Crystal & Space group & Theory & Result \\
\hline
Ni2TeS & P4/nmm & r²SCAN+rVV10 & ρ_calc 6.30 g/cm³; E_compound − E_competing phases 109 meV per atom; cohesion energy 4.11 eV/atom; DOS(E_F) 0.49 per eV per atom \\
LaFeSnO5 & P4/nmm & r²SCAN+U+rVV10 & total magnetic moment per atom 0.00 μB per atom \\